Simulation summary

r²SCAN with spin–orbit coupling run on In4 Pb1 Sr3 (Cmcm, orthorhombic) (remark: The undoped crystal's own electrons and holes change the coefficient by 10 μV/K or more up to 10²⁰ per cm³ at 300 K, up to 10²¹ at 600 K and up to 10²¹ at 900 K, and the second set's often at heavier doping and lower temperature too. Those values hang on the overlap, and on giving electrons and holes the same relaxation time. r2SCAN can close a real gap. HSE06 gives these bands no gap) finished: 300 K thermoelectric power (TEP) without doping = 2 μV/K, 600 K thermoelectric power (TEP) without doping = 3 μV/K, 900 K thermoelectric power (TEP) without doping = 5 μV/K
r²SCAN+rVV10 run on Cl1 Ga1 Te1 (Pnnm, orthorhombic) finished: calculated band gap = 2.53 eV